When complex of titanium and an adjacent fourfold-coordinated vacancy in HfO2 with Δμ(O) set to −2 eV is calculated with HSE06, the depth of the first electron is 2.42 eV, the relaxation energy of the first electron is 1.10 eV, the optical depth of the first electron is 3.52 eV and the correlation energy U is 0.562 eV.
When fourfold F beside Ge and Sr in ZrO2 at Δμ(O) = −1.2 eV is calculated with VASP (HSE06 single points, Freysoldt), the depth of the first electron is 1.14 eV and the optical depth of the first electron is 2.70 eV.
We ran our DFT code (r2SCAN, Freysoldt) on complex of a 4-fold coordinated vacancy with neighboring Sc and Al atoms in Y2O3 for Δμ(O) = −2 eV and found that its depth of the first electron is 1.72 eV and its correlation energy U is 0.783 eV.